DFT results

compound & symmetry & system & method & remark & result \\
\hline
α-Al2O3 & R-3c & Ga on Al's site next to interstitial Cu, charge 0, spin 1/2, about C3 symmetry & PBEsol on HSE06 geometries & this charge is never the stable one & total spin-up minus spin-down population of the Al atoms 0.04 electrons; total spin-up minus spin-down population of the Cu atoms 0.16 electrons; total spin-up minus spin-down population of the Ga atoms 0.29 electrons; total spin-up minus spin-down population of the O atoms 0.52 electrons \\
2H-aluminium nitride & - & substitutional Sc impurity at the Al site neighboring a substitutional B impurity at the Al site, defect charge -1, electron spin 1/2, point symmetry ~C1 & PBEsol on HSE06 geometries & - & total spin-up minus spin-down population of the Al atoms 0.38 electrons; total spin-up minus spin-down population of the B atoms 0.02 electrons; total spin-up minus spin-down population of the N atoms 0.33 electrons; total spin-up minus spin-down population of the Sc atoms 0.27 electrons \\